Simulation summary

crystal, space group, case, theory, remark, result
monoclinic Cu22Mg9Zn2Zr3, Cm, closely spaced impurity pair, HSE, doubtful: it includes the strain energy of another functional's geometry, E_int of the pair (< 0 for attraction) 0.030 eV
Zr2TiGe2, P4/mbm, "neutral Ti vacancy, 30-atom cell", HSE, -, density of states N(E) averaged over approximately EF ± 0.4 eV 0.571 states/eV per atom
tetragonal Hf4PSi, P4/mcc, "Zr-for-Hf substitution, 1 of 16 replaced", r2SCAN+D3(BJ)-ATM+SOC, -, density of states N(E) averaged over approximately EF ± 0.4 eV 0.366 states/eV per atom
rhombohedral C3Ga2Ti5, R-3m, "Si-for-Ga substitution, 1 of 8 replaced", r2SCAN+SOC, -, density of states N(E) averaged over approximately EF ± 0.4 eV 0.303 states/eV per atom
tetragonal Cl4ORe, I4, "N-for-O substitution, 1 of 5 replaced", TASK, -, net spin magnetization integrated over the cell 4 μ_B; maximum spin magnetic moment on a single atom 0.876 μ_B
monoclinic AgLa3O6, P2/m, -, HSE, -, lattice parameter a 3.956 Å; b-axis length 5.736 Å; c-axis length 6.992 Å; theoretical density 6.683 g/cm³; average nearest-neighbor distance 2.169 Å; lattice angle β of the conventional cell 103.6 deg
rhombohedral CrGeMn2S6, R3, "neutral Li at an interstitial site, pure-element reservoirs, 30-atom supercell", r2SCAN+rVV10, doubtful: it includes the strain energy of another functional's geometry, formation energy -2.0 eV
monoclinic Ag2IrZn5, C2/m, "neutral Ir vacancy, cell size N_atoms = 32", HSE, -, density of states N(E) averaged over approximately EF ± 0.4 eV 0.245 states/eV per atom
trigonal Ga3Y2Zn(11-20) surface, P3m1, 4.3 Å slab, GGA-PBEsol, -, work function φ 3.7 eV
trigonal SSe5Sn2Ta, P3m1, "neutral S-on-Se antisite (site 2 of 5), pure-element reservoirs, 36-atom supercell", r2SCAN+D3(BJ), -, formation energy -0.3 eV
Zr2Rh2Au, P4/mbm, "(100) surface, 11.0 Å film", HSE, doubtful: it includes the strain energy of another functional's geometry, specific surface energy 1.9 J m-2
hexagonal Bi3Ga3Zr10, P-62m, -, r²SCAN, -, lattice parameter a 8.402 Å; c-axis length 5.765 Å
trigonal FLi2O2Rh, P-3m1, "neutral Li vacancy, cell size N_atoms = 54", GAM, -, theoretical widest gap in the density of states around EF 1.631 eV; theoretical energy separation between the highest filled and lowest empty states 0.000 eV
CoNiSi4, Pmmn, -, r²SCAN, -, lattice parameter a 3.762 Å; b-axis length 5.336 Å; c-axis length 7.549 Å
trigonal Bi5SbTe9, P3m1, "neutral Bi vacancy (site 1 of 5), pure-element reservoirs, 45-atom supercell", r2SCAN+D3(BJ), -, formation energy 2.8 eV
AuInZr, -, "slab model of the (10-10) surface, thickness ≈ 12 Å, indices referred to the ordered cell", LDA, -, density of states N(E) averaged over approximately EF ± 0.2 eV 0.832 states/eV per atom
rhombohedral CsLaTe2(11-20) surface, R-3m, 11.7 Å slab, r²SCAN, -, conduction band minimum below the vacuum level 2.5 eV
rhombohedral FeHf2Mn3, R-3m, -, HSE12, "doubtful: the average over energy may be far from the value at the Fermi level itself, and can even change the other way", density of states N(E) averaged over approximately EF ± 0.4 eV 0.302 states/eV per atom
trigonal C33O2Si35, P3, distant pair, CHGNet 0.3.0 (machine-learned potential), -, E_int of the pair (< 0 for attraction) 0.079 eV
HfO4W, -, "slab model of the (100) surface, ~10 Å slab cut parallel to {110} of the tetragonal parent structure, with Se occupying the outermost O sites", MGGAC, -, density of states N(E) averaged over approximately EF ± 0.2 eV 0.516 states/eV per atom
stannite CZGeS, I-42m, "Si-for-Cu substitution, 1 of 10 replaced", HSE, -, theoretical energy separation between the highest filled and lowest empty states 0.000 eV
rhombohedral ordered PbS0.5Se0.25Te0.25(10-10) surface, R-3m, 6.2 Å slab, SOGGA, -, VBM depth below vacuum 4.5 eV
tetragonal Al2LaNiRh(100) surface, P4/nmm, 6.4 Å slab, r2SCAN+rVV10, -, specific surface energy 1.7 J m-2
monoclinic Al6AsN3P2, Pm, "Sn-for-As substitution, 1 of 4 replaced", r2SCAN+D3(BJ), -, substitutional energy 2.8 eV